## Cs4UO5 (I4), temperature: 300
DFT (r2SCAN) results
phonon thermal conductivity κph in the direction where it is highest, from the Boltzmann equation with r2SCAN at 300 K: 1.23 W/mK
lattice contribution to the thermal conductivity along the least conducting axis at 300 K, calculated by solving the BTE with the r²SCAN functional: 1.19 W/mK
κL,max/κL,min at 300 K (r2SCAN, BTE): 1.03
r2SCAN-BTE orientationally averaged lattice thermal conductivity at 300 K in the isotopically pure limit: 1.21 W/mK
mean fractional phonon linewidth ⟨Γ/ω⟩ at T = 300 K from r²SCAN: 4.9 %
r2SCAN coherence fraction κC/(κP + κC) at 300 K: 10 %

## zinc-blende AlN, temperature: 300
DFT (r2SCAN) results
phonon thermal conductivity κph in the direction where it is highest, from the Boltzmann equation with r2SCAN at 300 K: 313.13 W/mK
r2SCAN-BTE orientationally averaged lattice thermal conductivity at 300 K in the isotopically pure limit: 313.46 W/mK
four-phonon scattering fraction for heat-carrying modes at 300 K from the Boltzmann transport equation with r2SCAN: 2 %
phonon mean free path at 50% cumulative lattice thermal conductivity at 300 K (BTE, r2SCAN): 170.2 nm
lattice thermal conductivity κa at 300 K from r2SCAN BTE calculations: 313.13 W/mK
lattice thermal conductivity along the b axis at 300 K (BTE, r2SCAN): 313.13 W/mK
experiment: AlN (phase not stated): thermal conductivity 180 W/(m K) (ceramic, sintered with 8% Y2O3, yttrium aluminate second phase)

## Tl2Cu2ZrS4 (C2/m), temperature: 300
DFT (r2SCAN) results
phonon thermal conductivity κph in the direction where it is highest, from the Boltzmann equation with r2SCAN at 300 K: 1.41 W/mK
lattice contribution to the thermal conductivity along the least conducting axis at 300 K, calculated by solving the BTE with the r²SCAN functional: 0.44 W/mK
κL,max/κL,min at 300 K (r2SCAN, BTE): 3.19
r2SCAN-BTE orientationally averaged lattice thermal conductivity at 300 K in the isotopically pure limit: 0.88 W/mK
mean fractional phonon linewidth ⟨Γ/ω⟩ at T = 300 K from r²SCAN: 5.6 %
r2SCAN coherence fraction κC/(κP + κC) at 300 K: 21 %

## lead beryllium fluoride PbBeF₄ (I4₁/a, tetragonal), temperature: 300
DFT (r2SCAN) results
phonon thermal conductivity κph in the direction where it is highest, from the Boltzmann equation with r2SCAN at 300 K: 1.46 W/mK
r2SCAN-BTE orientationally averaged lattice thermal conductivity at 300 K in the isotopically pure limit: 1.34 W/mK
four-phonon scattering fraction for heat-carrying modes at 300 K from the Boltzmann transport equation with r2SCAN: 18 %
phonon mean free path at 50% cumulative lattice thermal conductivity at 300 K (BTE, r2SCAN): 2.6 nm

## CuAlSi2P4 (I-4), temperature: 300
DFT (r2SCAN) results
phonon thermal conductivity κph in the direction where it is highest, from the Boltzmann equation with r2SCAN at 300 K: 32.54 W/mK
lattice contribution to the thermal conductivity along the least conducting axis at 300 K, calculated by solving the BTE with the r²SCAN functional: 29.88 W/mK
κL,max/κL,min at 300 K (r2SCAN, BTE): 1.09
r2SCAN-BTE orientationally averaged lattice thermal conductivity at 300 K in the isotopically pure limit: 32.03 W/mK
mean relative phonon linewidth at 300 K (BTE, r2SCAN): 0.6 %
proportion of κL due to wave-like phonon tunnelling at 300 K (Boltzmann equation, r2SCAN): 0.0 %

## Sr₃Co(CN)₃ (P6₃/m, hexagonal), temperature: 300
DFT (r2SCAN) results
phonon thermal conductivity κph in the direction where it is highest, from the Boltzmann equation with r2SCAN at 300 K: 2.89 W/mK
lattice contribution to the thermal conductivity along the least conducting axis at 300 K, calculated by solving the BTE with the r²SCAN functional: 1.78 W/mK
κL,max/κL,min at 300 K (r2SCAN, BTE): 1.63
r2SCAN-BTE orientationally averaged lattice thermal conductivity at 300 K in the isotopically pure limit: 2.16 W/mK
r2SCAN coherence fraction κC/(κP + κC) at 300 K: 13 %
four-phonon scattering fraction for heat-carrying modes at 300 K from the Boltzmann transport equation with r2SCAN: 31 %

## Ag2BeSiO4 (C222), temperature: 300
DFT (r2SCAN) results
phonon thermal conductivity κph in the direction where it is highest, from the Boltzmann equation with r2SCAN at 300 K: 35.30 W/mK
r2SCAN-BTE orientationally averaged lattice thermal conductivity at 300 K in the isotopically pure limit: 28.87 W/mK
four-phonon scattering fraction for heat-carrying modes at 300 K from the Boltzmann transport equation with r2SCAN: 13 %
phonon mean free path at 50% cumulative lattice thermal conductivity at 300 K (BTE, r2SCAN): 31.4 nm

## Zn2Ga2Te5 (Imm2), temperature: 300, grain: 50
DFT (r2SCAN) results
phonon thermal conductivity κph in the direction where it is highest, from the Boltzmann equation with r2SCAN at 300 K: 6.95 W/mK
lattice contribution to the thermal conductivity along the least conducting axis at 300 K, calculated by solving the BTE with the r²SCAN functional: 2.90 W/mK
κL,max/κL,min at 300 K (r2SCAN, BTE): 2.39
r2SCAN-BTE orientationally averaged lattice thermal conductivity at 300 K in the isotopically pure limit: 4.52 W/mK
mean relative phonon linewidth at 300 K (BTE, r2SCAN): 1.1 %
phonon mean free path at 50% cumulative lattice thermal conductivity at 300 K (BTE, r2SCAN): 46.5 nm

## MgGe(PO₄)₂ (C2/m, monoclinic), temperature: 300
DFT (r2SCAN) results
phonon thermal conductivity κph in the direction where it is highest, from the Boltzmann equation with r2SCAN at 300 K: 14.03 W/mK
lattice thermal conductivity along the least conductive direction at 300 K (r2SCAN): 5.02 W/mK
lattice thermal conductivity anisotropy κ_max/κ_min at 300 K (r2SCAN): 2.8
r2SCAN-BTE orientationally averaged lattice thermal conductivity at 300 K in the isotopically pure limit: 10.36 W/mK
mean relative phonon linewidth at 300 K (BTE, r2SCAN): 1.6 %
phonon mean free path at 50% cumulative lattice thermal conductivity at 300 K (BTE, r2SCAN): 31.6 nm

## francium actinium hafnium oxide FrAcHf₂O₆ (Pmn2₁, orthorhombic), temperature: 300
DFT (r2SCAN) results
phonon thermal conductivity κph in the direction where it is highest, from the Boltzmann equation with r2SCAN at 300 K: 1.68 W/mK
r2SCAN-BTE orientationally averaged lattice thermal conductivity at 300 K in the isotopically pure limit: 1.59 W/mK
four-phonon scattering fraction for heat-carrying modes at 300 K from the Boltzmann transport equation with r2SCAN: 15 %
phonon mean free path at 50% cumulative lattice thermal conductivity at 300 K (BTE, r2SCAN): 6.9 nm

## Li2SeO4 (R-3), temperature: 300
DFT (r2SCAN) results
phonon thermal conductivity κph in the direction where it is highest, from the Boltzmann equation with r2SCAN at 300 K: 5.57 W/mK
r2SCAN-BTE orientationally averaged lattice thermal conductivity at 300 K in the isotopically pure limit: 4.16 W/mK
four-phonon scattering fraction for heat-carrying modes at 300 K from the Boltzmann transport equation with r2SCAN: 18 %
phonon mean free path at 50% cumulative lattice thermal conductivity at 300 K (BTE, r2SCAN): 46.5 nm

## Sr2UN3Br (P-6m2), temperature: 300
DFT (r2SCAN) results
phonon thermal conductivity κph in the direction where it is highest, from the Boltzmann equation with r2SCAN at 300 K: 6.86 W/mK
r2SCAN-BTE orientationally averaged lattice thermal conductivity at 300 K in the isotopically pure limit: 5.30 W/mK
four-phonon scattering fraction for heat-carrying modes at 300 K from the Boltzmann transport equation with r2SCAN: 9 %
phonon mean free path at 50% cumulative lattice thermal conductivity at 300 K (BTE, r2SCAN): 31.6 nm

## LaHoO₂Te (I4mm, tetragonal), temperature: 300
DFT (r2SCAN) results
phonon thermal conductivity κph in the direction where it is highest, from the Boltzmann equation with r2SCAN at 300 K: 6.75 W/mK
r2SCAN-BTE orientationally averaged lattice thermal conductivity at 300 K in the isotopically pure limit: 5.21 W/mK
four-phonon scattering fraction for heat-carrying modes at 300 K from the Boltzmann transport equation with r2SCAN: 11 %
phonon mean free path at 50% cumulative lattice thermal conductivity at 300 K (BTE, r2SCAN): 9.6 nm

## niobium iron arsenide NbFeAs (F4̄3m, cubic), temperature: 300
DFT (r2SCAN) results
phonon thermal conductivity κph in the direction where it is highest, from the Boltzmann equation with r2SCAN at 300 K: 41.97 W/mK
lattice contribution to the thermal conductivity along the least conducting axis at 300 K, calculated by solving the BTE with the r²SCAN functional: 41.97 W/mK
κL,max/κL,min at 300 K (r2SCAN, BTE): 1.00
r2SCAN-BTE orientationally averaged lattice thermal conductivity at 300 K in the isotopically pure limit: 42.16 W/mK
mean relative phonon linewidth at 300 K (BTE, r2SCAN): 0.4 %
proportion of κL due to wave-like phonon tunnelling at 300 K (Boltzmann equation, r2SCAN): 0.0 %

## CsLaS6 (P4/nbm), temperature: 300
DFT (r2SCAN) results
phonon thermal conductivity κph in the direction where it is highest, from the Boltzmann equation with r2SCAN at 300 K: 0.86 W/mK
lattice contribution to the thermal conductivity along the least conducting axis at 300 K, calculated by solving the BTE with the r²SCAN functional: 0.55 W/mK
κL,max/κL,min at 300 K (r2SCAN, BTE): 1.58
r2SCAN-BTE orientationally averaged lattice thermal conductivity at 300 K in the isotopically pure limit: 0.76 W/mK
mean fractional phonon linewidth ⟨Γ/ω⟩ at T = 300 K from r²SCAN: 3.7 %
r2SCAN coherence fraction κC/(κP + κC) at 300 K: 18 %

## LiRaF3 (Pm-3m), temperature: 300
DFT (r2SCAN) results
phonon thermal conductivity κph in the direction where it is highest, from the Boltzmann equation with r2SCAN at 300 K: 2.64 W/mK
lattice contribution to the thermal conductivity along the least conducting axis at 300 K, calculated by solving the BTE with the r²SCAN functional: 2.64 W/mK
κL,max/κL,min at 300 K (r2SCAN, BTE): 1.00
r2SCAN-BTE orientationally averaged lattice thermal conductivity at 300 K in the isotopically pure limit: 2.65 W/mK
mean relative phonon linewidth at 300 K (BTE, r2SCAN): 6.4 %
proportion of κL due to wave-like phonon tunnelling at 300 K (Boltzmann equation, r2SCAN): 12 %

## TlAl₃(BO₃)₄ (R32, rhombohedral), temperature: 300
DFT (r2SCAN) results
phonon thermal conductivity κph in the direction where it is highest, from the Boltzmann equation with r2SCAN at 300 K: 9.85 W/mK
r2SCAN-BTE orientationally averaged lattice thermal conductivity at 300 K in the isotopically pure limit: 9.76 W/mK
four-phonon scattering fraction for heat-carrying modes at 300 K from the Boltzmann transport equation with r2SCAN: 4 %
phonon mean free path at 50% cumulative lattice thermal conductivity at 300 K (BTE, r2SCAN): 21.5 nm
lattice thermal conductivity κa at 300 K from r2SCAN BTE calculations: 9.62 W/mK
lattice thermal conductivity along the b axis at 300 K (BTE, r2SCAN): 9.62 W/mK

## zincospiroffite (Zn₂Te₃O₈), temperature: 300
DFT (r2SCAN) results
phonon thermal conductivity κph in the direction where it is highest, from the Boltzmann equation with r2SCAN at 300 K: 2.41 W/mK
r2SCAN-BTE orientationally averaged lattice thermal conductivity at 300 K in the isotopically pure limit: 1.89 W/mK
four-phonon scattering fraction for heat-carrying modes at 300 K from the Boltzmann transport equation with r2SCAN: 15 %
phonon mean free path at 50% cumulative lattice thermal conductivity at 300 K (BTE, r2SCAN): 15.0 nm

## corundum-type Rh₂O₃, temperature: 300
DFT (r2SCAN) results
phonon thermal conductivity κph in the direction where it is highest, from the Boltzmann equation with r2SCAN at 300 K: 67.24 W/mK
lattice contribution to the thermal conductivity along the least conducting axis at 300 K, calculated by solving the BTE with the r²SCAN functional: 65.70 W/mK
κL,max/κL,min at 300 K (r2SCAN, BTE): 1.02
r2SCAN-BTE orientationally averaged lattice thermal conductivity at 300 K in the isotopically pure limit: 66.26 W/mK
mean relative phonon linewidth at 300 K (BTE, r2SCAN): 0.4 %
proportion of κL due to wave-like phonon tunnelling at 300 K (Boltzmann equation, r2SCAN): 0.0 %

## SmThN₂Br (P3m1, trigonal), temperature: 300
DFT (r2SCAN) results
phonon thermal conductivity κph in the direction where it is highest, from the Boltzmann equation with r2SCAN at 300 K: 11.50 W/mK
r2SCAN-BTE orientationally averaged lattice thermal conductivity at 300 K in the isotopically pure limit: 8.61 W/mK
four-phonon scattering fraction for heat-carrying modes at 300 K from the Boltzmann transport equation with r2SCAN: 12 %
phonon mean free path at 50% cumulative lattice thermal conductivity at 300 K (BTE, r2SCAN): 38.0 nm

## KLi₂PS₄ (I4̄2m, tetragonal), temperature: 300
DFT (r2SCAN) results
phonon thermal conductivity κph in the direction where it is highest, from the Boltzmann equation with r2SCAN at 300 K: 3.32 W/mK
r2SCAN-BTE orientationally averaged lattice thermal conductivity at 300 K in the isotopically pure limit: 3.00 W/mK
four-phonon scattering fraction for heat-carrying modes at 300 K from the Boltzmann transport equation with r2SCAN: 12 %
phonon mean free path at 50% cumulative lattice thermal conductivity at 300 K (BTE, r2SCAN): 16.2 nm

## Y2HgS4 (Fd-3m), temperature: 300
DFT (r2SCAN) results
phonon thermal conductivity κph in the direction where it is highest, from the Boltzmann equation with r2SCAN at 300 K: 1.70 W/mK
lattice contribution to the thermal conductivity along the least conducting axis at 300 K, calculated by solving the BTE with the r²SCAN functional: 1.70 W/mK
κL,max/κL,min at 300 K (r2SCAN, BTE): 1.00
r2SCAN-BTE orientationally averaged lattice thermal conductivity at 300 K in the isotopically pure limit: 1.70 W/mK
mean relative phonon linewidth at 300 K (BTE, r2SCAN): 3.1 %
proportion of κL due to wave-like phonon tunnelling at 300 K (Boltzmann equation, r2SCAN): 14 %

## NaTa(BO₃)₂ (R3̄c, rhombohedral), temperature: 300
DFT (r2SCAN) results
phonon thermal conductivity κph in the direction where it is highest, from the Boltzmann equation with r2SCAN at 300 K: 7.05 W/mK
r2SCAN-BTE orientationally averaged lattice thermal conductivity at 300 K in the isotopically pure limit: 5.48 W/mK
four-phonon scattering fraction for heat-carrying modes at 300 K from the Boltzmann transport equation with r2SCAN: 12 %
phonon mean free path at 50% cumulative lattice thermal conductivity at 300 K (BTE, r2SCAN): 26.5 nm
lattice thermal conductivity κa at 300 K from r2SCAN BTE calculations: 7.05 W/mK
lattice thermal conductivity along the b axis at 300 K (BTE, r2SCAN): 7.05 W/mK

## 2H-CuScO2 (P63/mmc), temperature: 300
DFT (r2SCAN) results
phonon thermal conductivity κph in the direction where it is highest, from the Boltzmann equation with r2SCAN at 300 K: 30.69 W/mK
lattice contribution to the thermal conductivity along the least conducting axis at 300 K, calculated by solving the BTE with the r²SCAN functional: 20.47 W/mK
κL,max/κL,min at 300 K (r2SCAN, BTE): 1.50
r2SCAN-BTE orientationally averaged lattice thermal conductivity at 300 K in the isotopically pure limit: 24.49 W/mK
mean relative phonon linewidth at 300 K (BTE, r2SCAN): 1.4 %
proportion of κL due to wave-like phonon tunnelling at 300 K (Boltzmann equation, r2SCAN): 1 %